kesterite-type Cu2SiTe4Zn by r²SCAN => density 5.70 g/cm³, energy above competing phases 9 meV/atom, cohesive energy 3.11 eV/atom; vs experiment: Cu2SiTe4Zn (stannite, I-42m): density 5.77 g/cm³ (300 K, X-ray)